Zn0.67Mg0.33O in the flat-layer P6_3/mmc-type hexagonal structure (planarity imposed), cation sites 12.5% occupied by La and 6.25% vacant for charge neutrality (fully relaxed Zn23Mg16La6O48 supercell, one special quasi-random structure) was studied in DFT (PBEsol) (remark: not checked against measurements), where its ΔE vs. wurtzite (B4) equals 79.0 meV per formula unit.
zinc blende GaN with P on 4.17% of the anion sites (stress-free, Ga48P2N46 cell) was studied in HSE06 on r²SCAN+rVV10 geometries (remark: not checked against measurements), where its ΔE vs. wurtzite (B4) equals 18.0 meV per formula unit.
Within DFT (LDA), magnesium and tungsten co-doped AlN, rocksalt phase, at 6.25% and 2.08% of the cation sites, respectively (fully relaxed Al44Mg3WN48 supercell, one special quasi-random structure) (remark: the same calculation in r2SCAN+rVV10 missed its lab check) is found to have a ΔE vs. wurtzite (B4) of 139.2 meV per formula unit.
Within DFT (PBEsol), Se-doped layered hexagonal ZnO, held flat, with Se on 8.33% of anion sites (Zn48O44Se4 supercell, cell shape and volume relaxed to zero stress) (remark: not checked against measurements) is found to have a ΔE vs. wurtzite (B4) of 175.4 meV per formula unit.
Within DFT (LDA), sphalerite-structure ZnS:Mg (50 at.% of cations) (fully relaxed Zn24Mg24S48 supercell, one special quasi-random structure) (remark: not checked against measurements) is found to have a ΔE vs. wurtzite (B4) of 3.8 meV per formula unit.
Within DFT (LDA), AlN with dual cation substitution by Ga (12.5%) and Gd (12.5%) in the layered-hexagonal (h-BN-type) phase, layers held planar (fully relaxed Al36Ga6Gd6N48 supercell, one special quasi-random structure) (remark: not checked against measurements) is found to have a ΔE vs. wurtzite (B4) of 226.5 meV per formula unit.
zinc blende GaN co-doped with 16.7% Be and 16.7% Ge on the cation sites (fully relaxed Ga32Be8Ge8N48 supercell, one special quasi-random structure) was studied in DFT (r2SCAN) (remark: not checked against measurements), where its ΔE vs. wurtzite (B4) equals -11.8 meV per formula unit.
Within r²SCAN+rVV10, zb-ZnO:Si with Si on 2.08% of cation sites and compensating cation vacancies on 2.08% (fully relaxed Zn46SiO48 supercell, one special quasi-random structure) (remark: not checked against measurements) is found to have a ΔE vs. wurtzite (B4) of 19.3 meV per formula unit.
Within DFT (LDA), beryllium and zirconium co-doped AlN, rocksalt phase, at 16.7% and 16.7% of the cation sites, respectively (fully relaxed Al32Be8Zr8N48 supercell, one special quasi-random structure) (remark: the same calculation in r2SCAN+rVV10 missed its lab check) is found to have a ΔE vs. wurtzite (B4) of 150.1 meV per formula unit.
zinc blende GaN co-doped with 16.7% Mg and 16.7% Ge on the cation sites (fully relaxed Ga32Mg8Ge8N48 supercell, one special quasi-random structure) was studied in DFT (r2SCAN) (remark: not checked against measurements), where its ΔE vs. wurtzite (B4) equals 1.9 meV per formula unit.
lithium and indium co-doped ZnO, rocksalt phase, at 16.7% and 16.7% of the cation sites, respectively (fully relaxed Zn32Li8In8O48 supercell, one special quasi-random structure) was studied in DFT (r2SCAN) (remark: the same calculation in r2SCAN+rVV10 missed its lab check), where its ΔE vs. wurtzite (B4) equals 34.9 meV per formula unit.
Within DFT (r2SCAN), halite-structured AlN with a cation-site Ti occupancy of 2.08% and an anion-site C occupancy of 2.08% (fully relaxed Al47TiCN47 supercell, one special quasi-random structure) (remark: the same calculation in r2SCAN+rVV10 missed its lab check) is found to have a ΔE vs. wurtzite (B4) of 333.4 meV per formula unit.
zinc blende GaN co-doped with 25% Ca and 25% Ge on the cation sites (fully relaxed Ga24Ca12Ge12N48 supercell, one special quasi-random structure) was studied in DFT (PBEsol) (remark: not checked against measurements), where its ΔE vs. wurtzite (B4) equals 65.4 meV per formula unit.
Within r²SCAN+rVV10, zinc blende AlN with In on 8.33% of the cation sites and Y on 8.33% of the cation sites (stress-free, one quasi-random Al40In4Y4N48 cell) (remark: not checked against measurements) is found to have a ΔE vs. wurtzite (B4) of 52.7 meV per formula unit.
Within r²SCAN+rVV10, Ca-doped zincblende GaN (18.8% cation substitution) with charge-compensating vacancies on 6.25% of the N sites (fully relaxed Ga39Ca9N45 supercell, one special quasi-random structure) (remark: not checked against measurements) is found to have a ΔE vs. wurtzite (B4) of 80.6 meV per formula unit.
Within DFT (r2SCAN), ZnO in the flat-layer P6_3/mmc-type hexagonal structure (planarity imposed), cation sites 4.17% occupied by Ti and 4.17% vacant for charge neutrality (fully relaxed Zn44Ti2O48 supercell, one special quasi-random structure) (remark: not checked against measurements) is found to have a ΔE vs. wurtzite (B4) of 79.6 meV per formula unit.